First-principles data

compound, symmetry, system, method, remark, ω_max(Γ) [cm-1]
RhCdTlF6, No. 149, -, r²SCAN, without LO-TO splitting, 505
AgNi2Pt3, No. 123, -, r²SCAN, doubtful; without LO-TO splitting, 242
Hf3Nb5Ru4, I4/mmm, +2% uniaxial strain along [001], r²SCAN, without LO-TO splitting, 232
WSi, No. 129, -, PBEsol, without LO-TO splitting, 385